DFT results

1. cubic perovskite BZO: GGA-PBEsol bulk modulus 163 GPa
2. Sc3SeS2 (P-3m1): r²SCAN calculated VBM–CBM gap 0.0 eV
3. orthorhombic CaV<sub>4</sub>O<sub>10</sub> (Pmm2): r2SCAN+U formation energy per atom -2.6 eV atom⁻¹
4. orthorhombic perovskite scandium orthoaluminate: r²SCAN ρ 4.29 g cm⁻³, E<sub>compound</sub> − E<sub>competing</sub> phases 15 meV atom⁻¹, cohesive energy 6.80 eV atom⁻¹; vs measured: density 4.28 g/cm³ (perovskite)
5. AgSbTe3 (R-3m): r2SCAN+rVV10 atomic volume 28 Å³/atom
6. orthorhombic barium disilicate (Pnma): r2SCAN+rVV10 shear modulus G 37 GPa, tensile modulus 93 GPa
7. cubic PbPtS (P2<sub>1</sub>3), temperature: 600, bands: hse06, carriers: holes, doping: 19: r2SCAN's bands fitted to HSE06's (with spin-orbit coupling) SOC-included HSE06 gap of the input bands 0.31 eV
8. tetragonal SrIr<sub>2</sub>As<sub>2</sub> (I4/mmm): r²SCAN shear modulus G 30 GPa, tensile modulus 83 GPa
9. orthorhombic KAgThS<sub>3</sub> (Cmcm): HSE06 calculated VBM–CBM gap 3.4 eV
10. Nb6C5O2 (R-3m): r²SCAN atomic volume 12 Å³/atom
11. orthorhombic Sc<sub>5</sub>Pt<sub>2</sub>Au<sub>3</sub>Sn<sub>3</sub>Sb<sub>2</sub> (Imm2): HSE06 calculated VBM–CBM gap 0.5 eV
12. trigonal LaTiSbO<sub>6</sub> (P312): DD-r2SCANH with spin-orbit coupling calculated VBM–CBM gap 5.6 eV
13. orthorhombic TlCuVO<sub>4</sub> (Pna2<sub>1</sub>): r2SCAN+U maximum on-site magnetic moment 0.70 μB, saturation magnetization 0.00 T, energy of the lowest non-ferromagnetic order relative to the ferromagnetic state -4 meV per magnetic atom
14. rhombohedral Bi<sub>12</sub>PtIr<sub>15</sub>Sb<sub>5</sub>S<sub>15</sub> (R3): Meep, on r2SCAN+rVV10 with the gap of HSE06 wire-grid extinction ratio (ER) at λ = 248 nm 38.3 dB, TM transmittance of the wire-grid polarizer at 248 nm 43 %
15. cubic osmium(VI) oxide (Pm-3m): r²SCAN total magnetic moment per atom 0.0 μB per atom
16. triclinic Cs<sub>3</sub>Al<sub>3</sub>OSe<sub>4</sub>S (P-1): DD-r2SCANH with spin-orbit coupling calculated VBM–CBM gap 5.1 eV
17. hexagonal NbBeB (P6<sub>3</sub>/mmc): r²SCAN atomic volume 10 Å³/atom
18. monoclinic BaCa<sub>2</sub>MgCd<sub>5</sub>AsP<sub>5</sub> (Cm): r²SCAN ρ 4.82 g cm⁻³, E<sub>compound</sub> − E<sub>competing</sub> phases 28 meV atom⁻¹, cohesive energy 3.00 eV atom⁻¹
19. BaAgTiNbO6 (F-43m): HSE06, of the electrons alone, at long wavelengths optical birefringence 0.000, refractive index (RI) 2.379
20. rhombohedral Mo<sub>3</sub>As<sub>2</sub>Te<sub>2</sub> (R3m): r2SCAN+rVV10 total magnetic moment per atom 0.0 μB per atom
21. AlSb (Pbam): r2SCAN+rVV10 bulk modulus 50 GPa; vs measured: AlSb (zincblende, F-43m): bulk modulus 58.2 GPa
22. tetragonal Ti<sub>4</sub>N<sub>5</sub> (I4/m), spin-orbit: if heavy: anisotropic Eliashberg theory in r2SCAN anisotropic Migdal–Eliashberg critical temperature T<sub>c</sub> (r²SCAN, SOC-corrected where applicable) 15.7 K
23. monoclinic antimony tritelluride (C2/m): AMSET without the carriers' screening of phonons (r2SCAN's bands fitted to HSE06's, with spin-orbit coupling) S (AMSET, n<sub>e</sub> = 10¹⁹ cm⁻³, T = 600 K) -314 uV/K, intrinsic electron–polar-phonon scattering rate at 600 K 59.4 per ps, relative contribution of polar optical phonons to electron scattering in the pure crystal at 600 K 90 %, electrical conductivity at an electron concentration of 10¹⁹ cm⁻³ and 600 K (AMSET) 181 S/cm
24. BaCeO3 (Pnma): r²SCAN shear modulus G 51 GPa, tensile modulus 134 GPa